With r2SCAN, we obtain for the Ca-Pd-Cu-Sn compound Ca2Pd3CuSn4 [P-4m2, no. 115] a reflectance (λ = 450 nm) of 40 %, a reflectance (λ = 550 nm) of 61 %, a reflectance (λ = 633 nm) of 72 % and a reflectance (λ = 650 nm) of 73 %.
With r2SCAN+rVV10, we obtain for Rb3SnSb3 [Cm] a reflectance (λ = 450 nm) of 36 %, a reflectance (λ = 550 nm) of 35 %, a reflectance (λ = 633 nm) of 33 % and a reflectance (λ = 650 nm) of 32 %.
With r2SCAN, we obtain for zirconium palladium arsenide (Zr4PdAs) [P4/mcc, no. 124] a reflectance (λ = 450 nm) of 50 %, a reflectance (λ = 550 nm) of 57 %, a reflectance (λ = 633 nm) of 58 % and a reflectance (λ = 650 nm) of 58 %.
Calculations on Zr3NiIrAuZn3 [P-6] with r2SCAN yield a reflectance (λ = 450 nm) of 56 %, a reflectance (λ = 550 nm) of 58 %, a reflectance (λ = 633 nm) of 56 % and a reflectance (λ = 650 nm) of 55 %.
With r2SCAN, we obtain for the Rh-Ir-Al compound Rh5IrAl6 [Cmmm, no. 65] a reflectance (λ = 450 nm) of 42 %, a reflectance (λ = 550 nm) of 44 %, a reflectance (λ = 633 nm) of 47 % and a reflectance (λ = 650 nm) of 48 %.
Calculations on SrPtSi2 [R-3m] with r2SCAN yield a reflectance (λ = 450 nm) of 30 %, a reflectance (λ = 550 nm) of 39 %, a reflectance (λ = 633 nm) of 41 % and a reflectance (λ = 650 nm) of 43 %.
Calculations on the La-Rh-Sn compound LaRh6Sn4 [P-6m2, no. 187] with r2SCAN yield a reflectance (λ = 450 nm) of 50 %, a reflectance (λ = 550 nm) of 54 %, a reflectance (λ = 633 nm) of 54 % and a reflectance (λ = 650 nm) of 55 %.
With r2SCAN, we obtain for yttrium aluminum nitride (Y3AlN) [Pm-3m, no. 221] a reflectance (λ = 450 nm) of 61 %, a reflectance (λ = 550 nm) of 55 %, a reflectance (λ = 633 nm) of 56 % and a reflectance (λ = 650 nm) of 57 %.
Calculations on the Y-Co-Ga compound YCo3Ga2 [P6/mmm, no. 191] with r2SCAN yield a reflectance (λ = 450 nm) of 51 %, a reflectance (λ = 550 nm) of 55 %, a reflectance (λ = 633 nm) of 53 % and a reflectance (λ = 650 nm) of 54 %.
With r2SCAN, we obtain for Ag6ZnSb [P-1] a reflectance (λ = 450 nm) of 66 %, a reflectance (λ = 550 nm) of 66 %, a reflectance (λ = 633 nm) of 67 % and a reflectance (λ = 650 nm) of 68 %.
With r2SCAN, we obtain for the Ca-Y-Ag compound CaY4Ag5 [P4/mmm, no. 123] a reflectance (λ = 450 nm) of 36 %, a reflectance (λ = 550 nm) of 38 %, a reflectance (λ = 633 nm) of 55 % and a reflectance (λ = 650 nm) of 59 %.
Calculations on the Ba-Au-In compound Ba2Au5In3 [P-4m2, no. 115] with r2SCAN yield a reflectance (λ = 450 nm) of 54 %, a reflectance (λ = 550 nm) of 58 %, a reflectance (λ = 633 nm) of 66 % and a reflectance (λ = 650 nm) of 66 %.
With r2SCAN, we obtain for the Ba-Ca-Mg compound BaCaMg2 [P4/mmm, no. 123] a reflectance (λ = 450 nm) of 61 %, a reflectance (λ = 550 nm) of 57 %, a reflectance (λ = 633 nm) of 54 % and a reflectance (λ = 650 nm) of 54 %.
With r2SCAN, we obtain for the Ba-Ag compound Ba5Ag6 [Cmmm, no. 65] a reflectance (λ = 450 nm) of 49 %, a reflectance (λ = 550 nm) of 58 %, a reflectance (λ = 633 nm) of 56 % and a reflectance (λ = 650 nm) of 56 %.
With r2SCAN+rVV10, we obtain for strontium calcium lanthanum sulfide (SrCaLa2S4) [P2/m, no. 10] a reflectance (λ = 450 nm) of 9 %, a reflectance (λ = 550 nm) of 14 %, a reflectance (λ = 633 nm) of 8 % and a reflectance (λ = 650 nm) of 8 %.
Calculations on the Mn-Ta-Al compound Mn2TaAl [Fm-3m, no. 225] with r2SCAN yield a reflectance (λ = 450 nm) of 51 %, a reflectance (λ = 550 nm) of 44 %, a reflectance (λ = 633 nm) of 48 % and a reflectance (λ = 650 nm) of 49 %.